DFT results

At the GGA-PBEsol level, Y₂TaNbN₄O₂ in Pm, #6 shows a polycrystalline longitudinal elastic wave velocity vl of 6.216 km/s, a transverse elastic wave velocity in the polycrystal of 3.126 km/s and an elastic Debye temperature θD of 446.0 K. According to GGA-PBEsol, LiLuSeS in P1, #1 has a polycrystalline longitudinal elastic wave velocity vl of 3.950 km/s, a transverse elastic wave velocity in the polycrystal of 2.334 km/s and an elastic Debye temperature θD of 283.5 K. At the GGA-PBEsol level, Ti₂MoWAg₆Al₆ in Fmmm, #69 shows a polycrystalline longitudinal elastic wave velocity vl of 4.774 km/s, a transverse elastic wave velocity in the polycrystal of 2.109 km/s and an elastic Debye temperature θD of 281.8 K. According to GGA-PBEsol, Rb₂TeBr₃ClI₂ in Cm, #8 has a polycrystalline longitudinal elastic wave velocity vl of 1.997 km/s, a transverse elastic wave velocity in the polycrystal of 1.047 km/s and an elastic Debye temperature θD of 105.2 K. At the PET-MAD-S 1.6 (machine-learned potential) level, SrIrSi in P213 shows a polycrystalline longitudinal elastic wave velocity vl of 4.269 km/s, a transverse elastic wave velocity in the polycrystal of 1.983 km/s and an elastic Debye temperature θD of 235.2 K. At the GGA-PBEsol level, MnCo₂Ga₈ in Cmmm, #65 shows a polycrystalline longitudinal elastic wave velocity vl of 5.061 km/s, a transverse elastic wave velocity in the polycrystal of 2.786 km/s and an elastic Debye temperature θD of 370.4 K. At the PET-MAD-S 1.6 (machine-learned potential) level, RbK2P in Fm-3m shows a polycrystalline longitudinal elastic wave velocity vl of 3.285 km/s, a transverse elastic wave velocity in the polycrystal of 1.635 km/s and an elastic Debye temperature θD of 172.3 K. At the PET-OMAD-S (machine-learned potential) level, WRh3 in Pm-3m shows a polycrystalline longitudinal elastic wave velocity vl of 5.904 km/s, a transverse elastic wave velocity in the polycrystal of 3.338 km/s and an elastic Debye temperature θD of 460.0 K.